Within WC, Ba3CaTe4 (P2/c) (remark: doubtful: it includes the strain energy of another functional's geometry) is found to have a ΔHf of -1.72 eV per atom.
A neutral Sc-on-Y antisite defect (site 1 of 4) in ordered Y3Sc0.5Al0.5N4 (P2/m) (32-atom cell, from the pure elements) was studied in MACE-MPA-0 (machine-learned potential), where its formation energy equals -0.50 eV.
A (100) slab of intermetallic Co3Ga (I4/mmm) (5.4 Å film) was studied in r²SCAN, where its magnetic moment equals 1.32 μB per atom.
A (001) slab of intermetallic V2Ru (Cmcm) (4.2 Å film) was studied in r²SCAN, where its electronic density of states near the Fermi level (within about 0.2 eV) equals 1.143 states/eV per atom.